First-principles data

N12 predicts that CoZr4(010) surface [Ibam] (t_film = 18.9 Å) (remark: doubtful: it includes the strain energy of another functional's geometry) has a surface energy of 1.63 J/m2.
PET-OMat-S (machine-learned potential) predicts that the (100) surface of Cu2SnTe3 [Imm2] (8.6 Å film) has a surface energy of 0.29 J/m2.
MACE-MPA-0 (machine-learned potential) predicts that AgBiOSe(101) surface [P4/nmm] (t_film = 11.0 Å) has a surface energy of 0.49 J/m2.
r²SCAN+D3(BJ) gives BH3Na(010) surface [P-1] (t_film = 12.7 Å) a surface energy of 0.37 J/m2.
DFT-r2SCAN predicts that the (110) surface of Ti3Co5Al2 [P4/mmm] (8.2 Å film) (remark: doubtful) has a surface energy of 2.27 J/m2.
HISS gives C4FeSc3(100) surface [Immm] (t_film = 5.0 Å) (remark: doubtful: it includes the strain energy of another functional's geometry) a surface energy of 2.10 J/m2.
N12 predicts that the (11-20) surface of TaVMoC2 [R3m] (9.1 Å film) (remark: doubtful: it includes the strain energy of another functional's geometry) has a surface energy of 3.32 J/m2.
DFT-PBEsol gives AgBiSn2(010) surface [P21/m] (t_film = 13.0 Å) a surface energy of 0.63 J/m2.
DFT-r2SCAN predicts that AgBPt2(11-20) surface [R3m] (t_film = 9.1 Å) has a surface energy of 1.37 J/m2.
vdW-DF3-opt2 gives CuGa2Ti6(10-10) surface [P-62m] (t_film = 18.8 Å) (remark: doubtful: it includes the strain energy of another functional's geometry) a surface energy of 2.25 J/m2.
DFT-HSE06 predicts that the (10-10) surface of La3BiSe2 [P-3m1] (15.2 Å film) (remark: doubtful: it includes the strain energy of another functional's geometry) has a surface energy of 0.93 J/m2.
DFT-r2SCAN predicts that Al3Mg3RhSi2(10-10) surface [P-62m] (t_film = 11.6 Å) has a surface energy of 1.00 J/m2.
DFT-r2SCAN gives the (010) surface of Ga2SSeTe [Cc] (10.3 Å film) a surface energy of 0.59 J/m2.
HISS gives the (101) surface of Sr2Cu [I4/mmm] (11.0 Å film) (remark: doubtful: it includes the strain energy of another functional's geometry) a surface energy of 0.52 J/m2.
LDA+U+SOC gives the (10-10) surface of EuCdSn [P63mc] (4.2 Å film) (remark: doubtful: it includes the strain energy of another functional's geometry) a surface energy of 1.07 J/m2.
MACE-MPA-0 (machine-learned potential) predicts that Ni3Rb2S4(110) surface [Fmmm] (t_film = 7.5 Å) has a surface energy of 0.73 J/m2.